DFT results

Y3RhPd2In2Sn (Cm), neutral Sn-on-In antisite, 27-atom cell, from the pure elements
functional: HSE06
remark: doubtful: it includes the strain energy of another functional's geometry
defect formation energy: -0.54 eV

Nb4NiAs (P4/mcc), neutral As-on-Ni antisite, 24-atom cell, from the pure elements
functional: PET-OMat-S (machine-learned potential)
defect formation energy: -0.96 eV

Pb5S2SnTe4 (Pm), neutral sulfur antisite on the tellurium site (S_{Te}) (site 1 of 4), relative to the pure elements, supercell of 24 atoms
functional: HSE06
remark: doubtful: it includes the strain energy of another functional's geometry
defect formation energy: -0.07 eV

ScSb5Se3Te6 (P1), neutral Sc-on-Sb antisite (site 2 of 5), 30-atom cell, from the pure elements
functional: rVV10
defect formation energy: -2.94 eV

CsGaH4 (Pnma), neutral Cs interstitial, 48-atom cell, from the pure elements
functional: HSE06
remark: doubtful: it includes the strain energy of another functional's geometry
defect formation energy: 2.12 eV

Al4PdRu3 (Pmmm), neutral palladium antisite on the aluminum site (Pd_{Al}) (next to 6 Al, 2 Pd and 6 Ru), relative to the pure elements, supercell of 32 atoms
functional: HSE06
remark: doubtful: it includes the strain energy of another functional's geometry
defect formation energy: 2.90 eV

Ca3InN3 (P6_3/m), neutral vacancy on the indium sublattice (V_{In}), relative to the pure elements, supercell of 28 atoms
functional: PBEsol+D3(BJ)
remark: doubtful: it includes the strain energy of another functional's geometry
defect formation energy: 3.97 eV

Au6La (C2/c), neutral lanthanum antisite on the gold site (La_{Au}) (site 2 of 3), 28-atom host supercell, Au-rich regime
functional: MACE-MPA-0 (machine-learned potential)
defect formation energy: 2.15 eV

As5Ga5In2Sb2 (Cm), neutral gallium self-interstitial (Ga_{i}), relative to the pure elements, supercell of 42 atoms
functional: MACE-MPA-0+D3(BJ) (machine-learned potential)
defect formation energy: 1.39 eV

Sb2Se5Sn (P1), neutral vacancy on the antimony sublattice (V_{Sb}) (site 1 of 2), relative to the pure elements, supercell of 32 atoms
functional: mBEEF
remark: doubtful: it includes the strain energy of another functional's geometry
defect formation energy: 1.18 eV

Cd8S3Se5 (P3m1), neutral Se interstitial, 48-atom cell, from the pure elements
functional: HSE06
remark: doubtful: it includes the strain energy of another functional's geometry
defect formation energy: 1.49 eV

CGe11 (C2), neutral vacancy on the germanium sublattice (V_{Ge}) (site 4 of 6), 24-atom host supercell, Ge-rich regime
functional: mBEEF
remark: doubtful: it includes the strain energy of another functional's geometry
defect formation energy: 1.37 eV